First-principles data

Zr3Rh2PtZn3 (P-62m) by r2SCAN meta-GGA → electric field gradient V_zz at Zr -2.20 ×10²¹ V/m², zirconium electric field gradient (EFG) asymmetry parameter 0.86, unsigned quadrupole coupling constant (QCC) of Zr 9.36 MHz, position of the highest-frequency peak in the zirconium NQR spectrum 2.54 MHz, electric field gradient V_zz at Rh 13.1 ×10²¹ V/m², rhodium electric field gradient (EFG) asymmetry parameter 0.00
CsLaPo2 (R-3m) by r2SCAN+rVV10 → electric field gradient V_zz at Cs -6.97 ×10²¹ V/m², cesium electric field gradient (EFG) asymmetry parameter 0.00, unsigned quadrupole coupling constant (QCC) of Cs 0.578 MHz, position of the highest-frequency peak in the cesium NQR spectrum 0.124 MHz, electric field gradient V_zz at La 1.50 ×10²¹ V/m², lanthanum electric field gradient (EFG) asymmetry parameter 0.00
MgPtIn5 (P4/mmm) by r2SCAN meta-GGA → electric field gradient V_zz at Mg 0.72 ×10²¹ V/m², magnesium electric field gradient (EFG) asymmetry parameter 0.00, unsigned quadrupole coupling constant (QCC) of Mg 3.44 MHz, position of the highest-frequency peak in the magnesium NQR spectrum 1.03 MHz
Zr2CoCuGe2 (P3m1) by r2SCAN meta-GGA → electric field gradient V_zz at Co 1.13 ×10²¹ V/m², cobalt electric field gradient (EFG) asymmetry parameter 0.00, unsigned quadrupole coupling constant (QCC) of Co 11.5 MHz, position of the highest-frequency peak in the cobalt NQR spectrum 2.46 MHz, electric field gradient V_zz at Cu 1.70 ×10²¹ V/m², copper electric field gradient (EFG) asymmetry parameter 0.00